Computed values

[AM05] ε-tricobalt nitride, -2.25% biaxial strain in the (11-20) plane, other dimensions held: density of states within about 0.2 eV of the Fermi energy = 1.213 states/eV per atom, spin polarization near the Fermi level = -34.71 %, largest on-site spin moment = 0.739 Bohr magnetons
[rVV10] Si₅Ge₃Sn₂ in R3m, at 1 GPa: density of states within about 0.2 eV of the Fermi energy = 0.083 states/eV per atom
[SOGGA11] lithium gallium ditelluride (LiGaTe₂) in P3m1 (remark: doubtful): density of states within about 0.2 eV of the Fermi energy = 0.282 states/eV per atom
[r2SCAN] BaInAlGe₂ in P3m1: density of states within about 0.2 eV of the Fermi energy = 0.077 states/eV per atom
[LDA] ZnAu2Al in P63/mmc, on the lattice of MgAu2Al: density of states within about 0.2 eV of the Fermi energy = 0.197 states/eV per atom
[HSE06] VPdSb in F-43m, at 2.5 GPa: density of states within about 0.2 eV of the Fermi energy = 0.191 states/eV per atom, spin polarization near the Fermi level = 43.10 %, largest on-site spin moment = 2.296 Bohr magnetons
[r2SCAN] BaMoN₂ in P4/nmm, on the lattice of BaSnN2: density of states within about 0.2 eV of the Fermi energy = 0.991 states/eV per atom
[PBEsol+SOC] HfCo₂In in Fm-3m: density of states within about 0.2 eV of the Fermi energy = 0.431 states/eV per atom, largest on-site spin moment = 0.617 Bohr magnetons, maximum absolute m_orb over all atomic sites = 0.034 Bohr magnetons
[LDA] WRu₂Cu in Fm-3m: density of states within about 0.2 eV of the Fermi energy = 1.042 states/eV per atom, average electron speed at the Fermi level = 3.255 10⁵ m/s
[PBEsol+SOC] ZrAgGa₂ in P4/mmm: density of states within about 0.2 eV of the Fermi energy = 0.363 states/eV per atom
[LAK] Y₃Ag₂Al in P-3m1: density of states within about 0.2 eV of the Fermi energy = 0.677 states/eV per atom
[PBEsol+U+SOC] YPdGa₆ in P4/mmm (remark: doubtful): density of states within about 0.2 eV of the Fermi energy = 0.270 states/eV per atom
[PBEsol] rutile vanadium(IV) oxide, at 2.5 GPa: density of states within about 0.2 eV of the Fermi energy = 0.499 states/eV per atom, spin polarization near the Fermi level = 79.19 %, largest on-site spin moment = 0.852 Bohr magnetons
[AM05] Ti₅Si in R32: density of states within about 0.2 eV of the Fermi energy = 0.946 states/eV per atom
[PBEsol] ZrTi₂B₆ in R-3m, on the lattice of Ti2GaB6: density of states within about 0.2 eV of the Fermi energy = 0.130 states/eV per atom
[rev-vdW-DF2] Ti₃MoAl₂ in P-3m1: density of states within about 0.2 eV of the Fermi energy = 0.469 states/eV per atom
[HISS] TaW3Mo4 in Pmmm, +1.5% biaxial strain in the (100) plane, other dimensions held: density of states within about 0.2 eV of the Fermi energy = 0.347 states/eV per atom, strain energy E_s = 16.01 meV atom⁻¹, mean in-plane stress σ_∥ (positive = tensile) = 10.49 GPa
[r2SCAN] CoIrGe2 in Pmn21, +1% uniaxial strain along [010]: density of states within about 0.2 eV of the Fermi energy = 0.693 states/eV per atom, strain energy E_s = 0.711 meV atom⁻¹, longitudinal stress in uniaxial tension (+) or compression (−) = 1.398 GPa
[HSE06] Mg₂ZrN₂ in P-3m1: density of states within about 0.2 eV of the Fermi energy = 0.172 states/eV per atom
[OFR2] Zr₃N₂ in R-3m: density of states within about 0.2 eV of the Fermi energy = 0.487 states/eV per atom
[AM05] Zr₃Mo₃C₄ in C2: density of states within about 0.2 eV of the Fermi energy = 0.531 states/eV per atom
[MS0] La2B3C in Imm2: density of states within about 0.2 eV of the Fermi energy = 0.361 states/eV per atom
[LAK] FeB-type titanium monosilicide in Pnma, -0.5% biaxial strain in the (001) plane: density of states within about 0.2 eV of the Fermi energy = 0.269 states/eV per atom
[optB88-vdW] MgZn₂Ir in Fm-3m: density of states within about 0.2 eV of the Fermi energy = 0.375 states/eV per atom, average electron speed at the Fermi level = 8.304 10⁵ m/s